Simulation summary

formula & space group & system & theory & remark & result \\
\hline
Sn3PtS3Se5 & P3m1 & - & B3LYP & - & calculated band gap 1.25 eV \\
Rh7V & Fm-3m & - & HSE06 & - & DOS near EF (about ±0.2 eV) 0.812 states/eV per atom; Hill-averaged shear modulus GH 181.4 GPa; modulus of elasticity (Hill average) 451.1 GPa; C11 470.6 GPa; C12 204.1 GPa; C44 223.1 GPa \\
ordered Mg0.8Zn0.2S0.8Se0.2 & R3m & - & r²SCAN & - & ΔEf -1.50 eV per atom \\
CsNbCl6 (cesium hexachloroniobate(V)) & R-3m & - & HSE06 & - & calculated smallest direct gap 3.438 eV \\
K2TlAsBr6 & R3 & - & DSH & - & calculated band gap 3.02 eV \\
KOsF6 (potassium hexafluoroosmate(V)) & R-3 & - & r²SCAN+SOC & - & net magnetization 0.37 μB per atom \\
SnMnCu2TeSe3 & Cm & - & r²SCAN & without LO-TO splitting & highest optical phonon frequency at Γ 222 cm⁻¹ \\
ordered Mg0.25Cd0.5Zn0.25O & Cm & - & GGA-PBEsol & - & θD^el 306.6 K \\
Ga2In5P5As2 & R3m & under 1 GPa pressure & PET-OMat-S (machine-learned potential) & - & lowest zone-centre optic mode frequency (negative when imaginary) 29.28 cm⁻¹ \\
Na2Al2SeS3 & P1 & - & r²SCAN & doubtful & reciprocal of the direction-averaged inverse hole effective mass 1.692 mₑ \\
RuAl2 & Fddd & -3% biaxial strain in the (001) plane, other dimensions held & r²SCAN & - & lowest zone-centre optic mode frequency (negative when imaginary) 145.9 cm⁻¹ \\
In2AlAs2Sb & Cm & - & r²SCAN & without LO-TO splitting & highest optical phonon frequency at Γ 341 cm⁻¹ \\